First-principles data

With LDA, we obtain for a neutral Zn antisite on the Mg site (Zn_{Mg}) (site 2 of 2) in Zn₃Cd₂Mg₂O₇ (R3m, rhombohedral) (42-atom cell, from the pure elements) (remark: doubtful: it includes the strain energy of another functional's geometry) an energy of formation of 2.31 eV.
Calculations on a neutral Mg antisite on the Ti site (Mg_{Ti}) in Pt₂Ti₂Mg (P4/mbm, tetragonal) (30-atom cell, from the pure elements) with HSE06 (remark: doubtful: it includes the strain energy of another functional's geometry) yield an energy of formation of 0.52 eV.